{"compound": "α-cristobalite SiO2(101) with 4.9 single silanols per nm²", "system": "band of the umbrella of CH3 bonded to Hf (one mode per cell) at the reacting site after the step O-H* + Hf(MeCp)2Me(OMe) → O-Hf(MeCp)2Me* + MeOH, 1.6 nm² cell", "method": "rev-vdW-DF2", "remark": "such values missed their lab check in r2SCAN+rVV10; the product may have lower forms", "harmonic wavenumber [cm-1]": 1116}